r2SCAN+rVV10 predicts that the band of the O-H stretch of weakly hydrogen-bonded OH bonded to Si (the higher in wavenumber of 2 such; 2 modes per cell) at the reacting site before the step O-H* + Hf(NEtMe)4 → O-Hf(NEtMe)3* + HNEtMe on (101) surface of α-cristobalite SiO₂ with 4.9 Q³ silanols/nm² (A_cell = 1.6 nm²) (remark: such values missed their lab check in r2SCAN+rVV10; rough for a hydrogen-bonded group) has an anharmonic wavenumber estimated from a Morse potential of 3582 1/cm.